Task: estimate the WC result for Ag3Cd2CuSe8Sn2 (space group C2) (remark: doubtful: it includes the strain energy of another functional's geometry).
Answer: energy of mixing from Cu2CdSnSe4 and Ag2CdSnSe4 in the I-42m structure 1.601 meV/atom